Sn2B2O5 (space group P1)
functional: r2SCAN meta-GGA
electronic band gap at the r2SCAN level without SOC: 2.62 eV

orthorhombic stannous chlorofluoride (space group No. 62)
functional: r2SCAN meta-GGA
electronic band gap at the r2SCAN level without SOC: 3.66 eV